Simulation summary

Task: estimate the GGA-PBE result for GeSi₃C₄ in No. 8 (+1% biaxial strain in the (001) plane).
Answer: density of states N(E) averaged over approximately E_F ± 0.2 eV 0.157 states/eV per atom, strain energy per atom 2.277 meV/atom and mean in-plane normal stress in the tension-positive convention 3.238 GPa

Q: What does WC give for MnCoPd₂ in No. 47 (-0.5% uniaxial strain along [001])?
A: The density of states N(E) averaged over approximately E_F ± 0.2 eV is 0.833 states/eV per atom, the Fermi-surface average of v_F is 3.086 10⁵ m/s, the spin polarization near the Fermi level is -60.95 % and the largest atomic spin magnetic moment is 3.736 μB.

Q: What does PBE+D3 give for Sr₃Hg in No. 225 (on the lattice of Sr3In)?
A: The density of states N(E) averaged over approximately E_F ± 0.2 eV is 0.881 states/eV per atom and the Fermi-surface average of v_F is 3.074 10⁵ m/s.

Task: estimate the LAK result for ZrTiH₂ in No. 47 (-1% biaxial strain in the (010) plane).
Answer: density of states N(E) averaged over approximately E_F ± 0.2 eV 0.450 states/eV per atom and Fermi-surface average of v_F 3.375 10⁵ m/s

Task: estimate the rVV10 result for VHfS₄ in No. 12.
Answer: density of states N(E) averaged over approximately E_F ± 0.2 eV 0.495 states/eV per atom, spin polarization near the Fermi level 93.57 % and largest atomic spin magnetic moment 1.070 μB

Q: What does GGA-PBEsol give for RhCo in No. 187 (-2.4% biaxial strain in the (10-10) plane)?
A: The density of states N(E) averaged over approximately E_F ± 0.2 eV is 1.341 states/eV per atom, the Fermi-surface average of v_F is 3.125 10⁵ m/s, the spin polarization near the Fermi level is 10.40 %, the largest atomic spin magnetic moment is 1.772 μB, the strain energy per atom is 21.46 meV/atom and the mean in-plane normal stress in the tension-positive convention is -11.72 GPa.

Q: What does r²SCAN give for Mg₂CdZnSe₄ in No. 123 (-2.25% biaxial strain in the (110) plane, other dimensions held) (remark: doubtful)?
A: The density of states N(E) averaged over approximately E_F ± 0.2 eV is 0.061 states/eV per atom.

Q: What does PBE+D3(BJ) give for WNbS2Te2 in P-6m2?
A: The density of states N(E) averaged over approximately E_F ± 0.2 eV is 0.681 states/eV per atom, the Voigt–Reuss–Hill shear modulus is 30.31 GPa, the VRH Young's modulus is 76.44 GPa, the elastic stiffness constant C11 is 127.4 GPa, the elastic stiffness constant C12 is 49.75 GPa and the elastic stiffness constant C13 is 21.90 GPa.

Q: What does GGA-PBEsol give for Fe₂Ni in No. 12 (+1% biaxial strain in the (001) plane)?
A: The density of states N(E) averaged over approximately E_F ± 0.2 eV is 0.945 states/eV per atom, the spin polarization near the Fermi level is -15.45 %, the largest atomic spin magnetic moment is 2.503 μB, the strain energy per atom is 1.318 meV/atom and the mean in-plane normal stress in the tension-positive convention is 1.712 GPa.

Q: What does revPBE give for bcc iron in No. 229 (started as Fmmm)?
A: The density of states N(E) averaged over approximately E_F ± 0.2 eV is 0.951 states/eV per atom, the Fermi-surface average of v_F is 3.981 10⁵ m/s, the spin polarization near the Fermi level is 47.43 % and the largest atomic spin magnetic moment is 2.254 μB.
In experiments on it, the ordered moment is 2.18 μB (for Fe, spin moment, 3d plus 4s, neutron diffraction).

Q: What does r²SCAN give for TiCu in No. 12?
A: The density of states N(E) averaged over approximately E_F ± 0.2 eV is 0.974 states/eV per atom, the spin polarization near the Fermi level is -2.39 % and the largest atomic spin magnetic moment is 0.639 μB.

Q: What does PBE+D2 give for Zr₂SeTe₃ in No. 156 (+4.5% shear strain between [11-20] and [0001])?
A: The density of states N(E) averaged over approximately E_F ± 0.2 eV is 0.301 states/eV per atom.

Q: What does rev-vdW-DF2 give for PbReS₂Se₂ in No. 156?
A: The density of states N(E) averaged over approximately E_F ± 0.2 eV is 0.791 states/eV per atom.

Task: estimate the GGA-PBEsol result for HfZr₂N₃ in No. 164 (-3% biaxial strain in the (0001) plane, other dimensions held).
Answer: density of states N(E) averaged over approximately E_F ± 0.2 eV 0.278 states/eV per atom, strain energy per atom 45.21 meV/atom and mean in-plane normal stress in the tension-positive convention -21.94 GPa

Q: What does GGA-PBEsol give for NbWMo5 in Fmm2 (+0.8% uniaxial strain along [001])?
A: The density of states N(E) averaged over approximately E_F ± 0.2 eV is 0.523 states/eV per atom, the strain energy per atom is 0.794 meV/atom and the uniaxial stress (tension positive) is 2.410 GPa.

Task: estimate the r²SCAN result for PbCuS₂ in No. 123 (on the lattice of PbCuSe2).
Answer: density of states N(E) averaged over approximately E_F ± 0.2 eV 0.702 states/eV per atom and Fermi-surface average of v_F 4.223 10⁵ m/s

Task: estimate the r²SCAN result for TaNbC₂ in No. 123 (+0.75% uniaxial strain along [110]).
Answer: density of states N(E) averaged over approximately E_F ± 0.2 eV 0.323 states/eV per atom, Fermi-surface average of v_F 8.983 10⁵ m/s, strain energy per atom 0.970 meV/atom and uniaxial stress (tension positive) 3.939 GPa

Task: estimate the optB88-vdW result for Pt₂SSe₃ in No. 156 (remark: doubtful).
Answer: density of states N(E) averaged over approximately E_F ± 0.2 eV 0.208 states/eV per atom

Q: What does GGA-PBE give for LiHg3Ga3Bi in P4mm (on the lattice of LiTl3Ga3Bi)?
A: The density of states N(E) averaged over approximately E_F ± 0.2 eV is 0.466 states/eV per atom.

Task: estimate the rev-vdW-DF2 result for Rb₂WCl₆ in No. 225.
Answer: density of states N(E) averaged over approximately E_F ± 0.2 eV 1.167 states/eV per atom

Q: What does r²SCAN give for Nb₂Se₅ in No. 139 (at 2 GPa)?
A: The density of states N(E) averaged over approximately E_F ± 0.2 eV is 0.467 states/eV per atom.

Task: estimate the r²SCAN result for theta-Al₂Cu in No. 140 (+3% biaxial strain in the (001) plane) (remark: doubtful: the k-mesh, or the interpolation on it, may be too coarse).
Answer: density of states N(E) averaged over approximately E_F ± 0.2 eV 0.304 states/eV per atom

Task: estimate the GGA-PBE result for LiPt in Pm-3m.
Answer: density of states N(E) averaged over approximately E_F ± 0.2 eV 0.350 states/eV per atom, Fermi-surface average of v_F 10.22 10⁵ m/s, Voigt–Reuss–Hill shear modulus 47.25 GPa, VRH Young's modulus 124.0 GPa, elastic stiffness constant C11 146.9 GPa and elastic stiffness constant C12 92.12 GPa

Q: What does LDA give for YSnPI₂ in No. 187 (at 6 GPa) (remark: doubtful)?
A: The density of states N(E) averaged over approximately E_F ± 0.2 eV is 0.290 states/eV per atom.

Q: What does LDA give for HfMoCN in No. 160 (on the lattice of TiMoCN)?
A: The density of states N(E) averaged over approximately E_F ± 0.2 eV is 0.340 states/eV per atom and the Fermi-surface average of v_F is 5.865 10⁵ m/s.

Q: What does r²SCAN give for L10 TiGa (+2.4% uniaxial strain along [001])?
A: The density of states N(E) averaged over approximately E_F ± 0.2 eV is 0.608 states/eV per atom, the Fermi-surface average of v_F is 4.740 10⁵ m/s, the strain energy per atom is 3.513 meV/atom and the uniaxial stress (tension positive) is 3.374 GPa.

Q: What does GGA-PBE give for FeAs in F-43m?
A: The density of states N(E) averaged over approximately E_F ± 0.2 eV is 0.901 states/eV per atom and the Fermi-surface average of v_F is 3.164 10⁵ m/s.

Q: What does rSCAN give for BiGaN2 in P3m1 (on the lattice of InGaN2)?
A: The density of states N(E) averaged over approximately E_F ± 0.2 eV is 0.106 states/eV per atom.

Q: What does r²SCAN give for hexagonal dicobalt germanide (at 4.5 GPa)?
A: The density of states N(E) averaged over approximately E_F ± 0.2 eV is 0.874 states/eV per atom.

Q: What does LDA give for AlZrGeN in No. 187 (at 1.5 GPa) (remark: doubtful)?
A: The density of states N(E) averaged over approximately E_F ± 0.2 eV is 0.275 states/eV per atom.

Q: What does r²SCAN give for B2 VMn?
A: The density of states N(E) averaged over approximately E_F ± 0.2 eV is 0.262 states/eV per atom and the Fermi-surface average of v_F is 5.748 10⁵ m/s.

Q: What does revTPSS give for PtNiGeSi in P21/m (-1.5% uniaxial strain along [010])?
A: The density of states N(E) averaged over approximately E_F ± 0.2 eV is 0.365 states/eV per atom.